Calculated properties

RhLa$_2$Se (space group P4/mmm, #123) by HSE06 -> density of states within about 0.2 eV of the Fermi energy 0.546 states/eV per atom, Fermi-surface average of v$_F$ 5.175 10⁵ m/s
Ir$_2$MoHf$_3$ (space group Cmmm, #65) by PBEsol -> density of states within about 0.2 eV of the Fermi energy 0.430 states/eV per atom, Voigt–Reuss–Hill shear modulus 89.36 GPa, E$_{VRH}$ 235.1 GPa, isotropic Poisson ratio (VRH) 0.315, longitudinal wave speed c$_L$ in a polycrystal 4.490 km/s, polycrystalline transverse sound velocity 2.332 km/s
Hf$_2$SSe$_2$Te (space group P3m1, #156), +1.5% axial strain in the [11$\bar{2}$0] direction by r2SCAN+rVV10 -> density of states within about 0.2 eV of the Fermi energy 0.162 states/eV per atom
PdCu2Ga (space group P4/mmm) by LDA -> density of states within about 0.2 eV of the Fermi energy 0.418 states/eV per atom, Fermi-surface average of v$_F$ 6.531 10⁵ m/s
SnFeRuZr (space group F$\bar{4}$3m, #216), uniaxial ε_[110] = +2.4%, ε$_⊥$ = 0 by PBEsol -> density of states within about 0.2 eV of the Fermi energy 0.184 states/eV per atom, Fermi-surface average of v$_F$ 1.988 10⁵ m/s, E$_{strained}$ − E$_{unstrained}$ 8.963 meV atom⁻¹, stress along the uniaxial loading direction (positive for tension) 7.446 GPa
SnAg$_2$Sb (space group R3m, #160) by PBEsol -> density of states within about 0.2 eV of the Fermi energy 0.399 states/eV per atom, Fermi-surface average of v$_F$ 8.712 10⁵ m/s, free-carrier plasma energy averaged over all directions 6.171 eV, in-plane Drude plasma frequency 5.758 eV, c-axis unscreened plasma energy 6.923 eV, direction-averaged ρλ 12.48 10⁻¹⁶ Ω m²
Pt3Al (space group Fm-3m), on the lattice of Cu3Al by AM05 -> density of states within about 0.2 eV of the Fermi energy 0.484 states/eV per atom, Fermi-surface average of v$_F$ 4.583 10⁵ m/s
AlCu$_2$Nb$_3$ (space group P4/mmm, #123) by rSCAN -> density of states within about 0.2 eV of the Fermi energy 0.617 states/eV per atom
B2 CoFe (space group Pm-3m), +2.4% biaxial strain in the (110) plane by r2SCAN-L -> density of states within about 0.2 eV of the Fermi energy 0.644 states/eV per atom, Fermi-surface average of v$_F$ 4.254 10⁵ m/s, spin polarisation of the electronic states near the Fermi level -55.64 %, largest on-site spin moment 2.892 μB, E$_{strained}$ − E$_{unstrained}$ 12.28 meV atom⁻¹, average in-plane normal stress (+ tensile, − compressive) 7.963 GPa [expt.: unstrained CoFe (Pm-3m): ordered moment 2.9 μB (for Fe, ordered alloy, neutron diffraction and magnetometer)]
Ga$_3$LiSc$_2$ (space group P3m1, #156) by r²SCAN -> density of states within about 0.2 eV of the Fermi energy 0.236 states/eV per atom
SnAlZr$_4$ (space group I422, #97) by rev-vdW-DF2 -> density of states within about 0.2 eV of the Fermi energy 0.792 states/eV per atom
CdGeSeTe (space group P3m1, #156) by mTASK -> density of states within about 0.2 eV of the Fermi energy 0.286 states/eV per atom
Ba2SrSc (space group P4mm) by HSE06 -> density of states within about 0.2 eV of the Fermi energy 1.157 states/eV per atom, Fermi-surface average of v$_F$ 2.007 10⁵ m/s
Zr2S3Te (space group P3m1), -1% biaxial strain in the (0001) plane by HISS -> density of states within about 0.2 eV of the Fermi energy 0.132 states/eV per atom
YNbGe (space group P4/nmm) by r²SCAN (remark: doubtful: the average over energy may be far from the value at the Fermi level itself, and can even change the other way) -> density of states within about 0.2 eV of the Fermi energy 1.015 states/eV per atom
Sc$_2$SbTe (space group P4/mmm, #123) by WC -> density of states within about 0.2 eV of the Fermi energy 0.516 states/eV per atom, Fermi-surface average of v$_F$ 5.180 10⁵ m/s